Computed values

solid Al2(C11H23NO3)2(Me)2 (C11H23NO3 has SMILES COCCN(CC(C)(C)[O-])CC(C)(C)[O-]), molecular crystal, space group P-1, 1 formula unit per primitive cell | PBE0-D4//rev-vdW-DF2 (remark: the same calculation in rev-vdW-DF2 missed its lab check on differences between like compounds; melting and decomposition are ignored; this method overstates metal-organics' vapor pressures, on average over tenfold) | log10 VP (Pa, 25 °C) -5.5 | log10 VP (Pa, 200 °C) 4.1 | log10 VP (Pa, 250 °C) 5.7 | log10 VP (Pa, 300 °C) 7.0 | sublimation temperature at 1 Torr vapor pressure 421 K
bulk crystalline vanadium acetylacetonate [V(acac)3], molecular crystal, space group P21/c | r2SCAN-D4//rev-vdW-DF2 (remark: the same calculation in rev-vdW-DF2 missed its lab check on differences between like compounds; melting and decomposition are ignored; this method overstates metal-organics' vapor pressures, on average over tenfold; the crystal's vibrations may need more k-points) | log10 VP (Pa, 25 °C) -2.7 | log10 VP (Pa, 100 °C) 1.7 | log10 VP (Pa, 150 °C) 3.7 | log10 VP (Pa, 200 °C) 5.3 | sublimation temperature at 1 Torr vapor pressure 384 K
solid Dy(hfac)3(C4H6N2)2 (C4H6N2 has SMILES Cn1ccnc1), molecular crystal, space group C2/c, 2 formula units per primitive cell, an ordered model of a disordered crystal | r2SCAN-D4//rev-vdW-DF2 (remark: the same calculation in rev-vdW-DF2 missed its lab check on differences between like compounds; melting and decomposition are ignored; this method overstates metal-organics' vapor pressures, on average over tenfold; the volume may be wrong, to judge by measurements; a very soft mode may overstate the entropy and pressure) | log10 VP (Pa, 25 °C) -4.3 | log10 VP (Pa, 75 °C) -0.4 | log10 VP (Pa, 125 °C) 2.5 | log10 VP (Pa, 175 °C) 4.7 | sublimation temperature at 1 Torr vapor pressure 391 K
solid Al2Ni(acac)4(OiPr)4, molecular crystal, space group Ccce, 2 formula units per primitive cell | r2SCAN-D4//rev-vdW-DF2 (remark: the same calculation in rev-vdW-DF2 missed its lab check on differences between like compounds; melting and decomposition are ignored; this method overstates metal-organics' vapor pressures, on average over tenfold; a very soft mode may overstate the entropy and pressure) | log10 VP (Pa, 25 °C) -6.8 | log10 VP (Pa, 200 °C) 3.7 | log10 VP (Pa, 250 °C) 5.3 | log10 VP (Pa, 300 °C) 6.7 | sublimation temperature at 1 Torr vapor pressure 435 K
solid Fe(C5F5)(C5H5) (C5F5 has SMILES Fc1c(F)c(F)[c-](F)c1F), molecular crystal, space group P21/m, 2 formula units per primitive cell | PBE0-D4//rev-vdW-DF2 (remark: the same calculation in rev-vdW-DF2 missed its lab check on differences between like compounds; melting and decomposition are ignored; this method overstates metal-organics' vapor pressures, on average over tenfold) | log10 VP (Pa, 0 °C) 2.4 | log10 VP (Pa, 25 °C) 3.4 | log10 VP (Pa, 50 °C) 4.3 | log10 VP (Pa, 100 °C) 5.6 | sublimation temperature at 1 Torr vapor pressure 267 K
solid-state Pb(C4H10NS)2 (C4H10NS ≡ CN(C)CC[S-] in SMILES), molecular crystal, space group P212121, 4 formula units per primitive cell, an ordered model of a disordered crystal | r2SCAN+rVV10//rev-vdW-DF2 (remark: the same calculation in rev-vdW-DF2 missed its lab check on differences between like compounds; melting and decomposition are ignored) | log10 VP (Pa, 25 °C) -6.2 | log10 VP (Pa, 125 °C) -0.5 | log10 VP (Pa, 175 °C) 1.3 | log10 VP (Pa, 225 °C) 2.8 | sublimation temperature at 1 Torr vapor pressure 474 K
solid Zn(C8H14NO)2 (C8H14NO has SMILES CCCN=C(C)C=C(C)[O-]), molecular crystal, space group C2, 2 formula units per primitive cell | PBE0-D4//rev-vdW-DF2 (remark: the same calculation in rev-vdW-DF2 missed its lab check on differences between like compounds; melting and decomposition are ignored; this method overstates metal-organics' vapor pressures, on average over tenfold) | log10 VP (Pa, 25 °C) -2.7 | log10 VP (Pa, 125 °C) 2.7 | log10 VP (Pa, 175 °C) 4.4 | log10 VP (Pa, 225 °C) 5.8 | sublimation temperature at 1 Torr vapor pressure 385 K